Calculated properties

gallium mononitride, nearest-neighbor Fe_Ga–In_Ga pair, charge +1, spin 2, about Cs symmetry, nucleus: Ga with 4 N at 1.93 to 1.96 Å, 3.22 Å from the atom with the most spin, mean of 2 alike / DFT-HSE06 / ⁶⁹Ga quadrupole coupling constant: 9.23 MHz / asymmetry parameter of the electric-field-gradient (EFG) tensor: 0.40 / site spin magnetisation (Voronoi-cell integration): 0.012 electrons / Ns↑ − Ns↓ in the atom's PAW sphere: 0.003 electrons / spin-up minus spin-down p occupation in the atom's PAW sphere: 0.007 electrons / d-orbital spin population in the atom's PAW sphere: 0.003 electrons